Calculated properties

r²SCAN gives the Y-Pd-In compound YPdIn2 (Cmcm) a spectral width of the hyperbolic region of 0.00 eV, a chroma in the L*a*b* color space of 2, a CIELAB lightness of 77, a CIELAB a* of 2, a b* color value (+ yellow, − blue) of 1 and a lowest plasma energy Ep over electric-field directions of 3.26 eV. r²SCAN gives α-iron disilicide a spectral width of the hyperbolic region of 0.00 eV, a chroma in the L*a*b* color space of 2, a CIELAB lightness of 73, a CIELAB a* of 0.00, a b* color value (+ yellow, − blue) of 2 and a solar absorptance αs (flat surface) of 57 %. r2SCAN+rVV10 predicts that the lead tantalum sulfide PbTaS2 (P63/mmc) has a spectral width of the hyperbolic region of 0.34 eV, a chroma in the L*a*b* color space of 1, a CIELAB lightness of 68, a CIELAB a* of 1, a b* color value (+ yellow, − blue) of -1 and a lowest plasma energy Ep over electric-field directions of 2.86 eV. r²SCAN predicts that the strontium gallium carbide SrGaC3 (P6/mmm) has a spectral width of the hyperbolic region of 0.00 eV, a chroma in the L*a*b* color space of 10, a CIELAB lightness of 68, a CIELAB a* of 3, a b* color value (+ yellow, − blue) of -10 and a lowest plasma energy Ep over electric-field directions of 1.93 eV.